Calculated properties

Q: What does GGA-PBEsol give for rock-salt TaC [Fm-3m] (remark: doubtful)?
A: The density of states within about 0.4 eV of the Fermi energy is 0.301 states/eV per atom.

Task: estimate the r2SCAN meta-GGA result for orthorhombic Sn₄Pd [Ccce, no. 68] (remark: doubtful).
Answer: density of states within about 0.4 eV of the Fermi energy 0.411 states/eV per atom

Q: What does GGA-PBEsol give for Nᵢ⁰ in tetragonal divanadium hydride (V₂H) [I4₁/amd, no. 141] (24 atoms per supercell)?
A: The density of states within about 0.4 eV of the Fermi energy is 0.538 states/eV per atom.

Q: What does PW91 give for rhombohedral Sn₄As₃ [R3̄m, no. 166] (remark: doubtful: the average over energy may be far from the value at the Fermi level itself, and can even change the other way)?
A: The density of states within about 0.4 eV of the Fermi energy is 0.346 states/eV per atom.